Calculated properties

With DFT (PBEsol), we obtain for TiSiO4 (space group P2/c) (at 16 GPa) a longest distance from O to its first shell of neighbours of 1.911 Å and a change in volume of -6.973 %.
With DFT (PBEsol), we obtain for GeSn3O8 (space group P312) a volume of 22 Å³/atom.
Calculations on In3GaN3As (space group Pm) (-3.6% uniaxial strain along [100]) with PET-MAD-S 1.6 (machine-learned potential) yield a volume of 17 Å³/atom.
With PET-MAD-S 1.6 (machine-learned potential), we obtain for LaB6 (space group Pm-3m) a lowest optical phonon at the zone centre (negative if imaginary) of 128.5 cm⁻¹.
Calculations on Cs3Mn2FeF9 (space group P6_3/mmc) with PBE+U yield a volume of 17 Å³/atom.
Calculations on ScCu2InO4 (space group P-3m1) with r2SCAN meta-GGA yield a theoretical smallest direct gap of 1.566 eV.
Calculations on Fe7Co5Ni2 (space group Cmmm) (+6.75% shear strain between [100] and [001]) with DFT (PBE) yield a mean distance to the nearest neighbour of 2.388 Å, a shortest distance from Ni to its first shell of neighbours of 2.390 Å and a longest distance from Ni to its first shell of neighbours of 2.547 Å.
With DFT (PBE), we obtain for ordered GaP0.5As0.5 (space group P3m1) a theoretical smallest direct gap of 0.774 eV. When GaP0.5As0.5 (alloy, F-43m) is measured, the smallest direct gap is 2.04 eV (polycrystal, 1e+17 carriers per cm³, 300 K, electroreflectance).